DFT results

| Crystal | Symmetry | Case | Functional | Result |
|---|---|---|---|---|
| P₂PbPd₇ | I4/mmm | biaxially strained by -2.4% in the (001) plane | DFT (r2SCAN) | lattice constant a 3.904 Å; lattice constant c 20.49 Å; density 10.79 g/cm³; mean distance to the nearest neighbour 2.472 Å; shortest distance from Pb to its first shell of neighbours 2.761 Å; longest distance from Pb to its first shell of neighbours 2.976 Å |
| Ag4Cd2SnGeS8 | Pm | - | DFT (r2SCAN) | lattice constant a 6.714 Å; lattice constant b 7.921 Å; lattice constant c 7.149 Å; density 4.822 g/cm³; mean distance to the nearest neighbour 2.399 Å; β of the conventional cell 90.29 ° |